Computed values

formula  symmetry  functional  mean density of states in a window of roughly ±0.4 eV centred on EF [states/eV per atom]
monoclinic Nb4W2C5  C2, no. 5  r2SCAN+SOC  0.376